Calculated properties

- rock-salt ScSb [Fm-3m]: PBEsol + SOC energy below which phonons contribute half of the electrical resistivity at 77 K 11 meV
- Sc3PtZn2 [P-3m1]: PBEsol + SOC energy below which phonons contribute half of the electrical resistivity at 77 K 7.2 meV
- Sc3MgO [Pm-3m]: DFT (r2SCAN) energy below which phonons contribute half of the electrical resistivity at 77 K 23 meV
- Sc4Ni3Rh [Pmmm]: DFT (r2SCAN) energy below which phonons contribute half of the electrical resistivity at 77 K 13 meV
- Pt2Te3 [R-3m]: DFT (r2SCAN) energy below which phonons contribute half of the electrical resistivity at 77 K 9.6 meV
- kotulskite (palladium monotelluride): PBEsol + SOC energy below which phonons contribute half of the electrical resistivity at 77 K 9.0 meV
- Ti6C2N [P42/mnm]: DFT (r2SCAN) energy below which phonons contribute half of the electrical resistivity at 77 K 26 meV
- Sc5Bi4Te [I4/m]: PBEsol + SOC energy below which phonons contribute half of the electrical resistivity at 77 K 11 meV
- D03 Cu3Al: DFT (r2SCAN) energy below which phonons contribute half of the electrical resistivity at 77 K 9.7 meV
- ZrMoP [P-62m]: DFT (r2SCAN) energy below which phonons contribute half of the electrical resistivity at 77 K 21 meV
- ErCuSb2 [P4/nmm]: DFT (r2SCAN) energy below which phonons contribute half of the electrical resistivity at 77 K 10 meV
- Y5SbP4 [R-3m]: DFT (r2SCAN) energy below which phonons contribute half of the electrical resistivity at 77 K 14 meV
- titanium phosphide [P63/mmc]: DFT (r2SCAN) energy below which phonons contribute half of the electrical resistivity at 77 K 25 meV
- Hf2PdSb3 [P-4m2]: PBEsol + SOC energy below which phonons contribute half of the electrical resistivity at 77 K 10 meV
- Sc4Se3S2 [C2/m]: DFT (r2SCAN) energy below which phonons contribute half of the electrical resistivity at 77 K 17 meV
- Hf3Ge2 [P4/mbm]: DFT (r2SCAN) energy below which phonons contribute half of the electrical resistivity at 77 K 12 meV
- Y4Mg3In [R-3m]: DFT (r2SCAN) energy below which phonons contribute half of the electrical resistivity at 77 K 11 meV
- DyCd2 [P6/mmm]: DFT (r2SCAN) energy below which phonons contribute half of the electrical resistivity at 77 K 5.9 meV
- ZnAl3 [R-3m]: DFT (r2SCAN) energy below which phonons contribute half of the electrical resistivity at 77 K 14 meV
- MgNiGe [Pnma]: DFT (r2SCAN) energy below which phonons contribute half of the electrical resistivity at 77 K 12 meV
- TmCuAl [P-62m]: DFT (r2SCAN) energy below which phonons contribute half of the electrical resistivity at 77 K 11 meV
- Zr4InSnC2 [P-6m2]: PBEsol + SOC energy below which phonons contribute half of the electrical resistivity at 77 K 13 meV
- Sc8Te [P-62m]: DFT (r2SCAN) energy below which phonons contribute half of the electrical resistivity at 77 K 13 meV
- SrSi6 [Cmcm]: DFT (r2SCAN) energy below which phonons contribute half of the electrical resistivity at 77 K 12 meV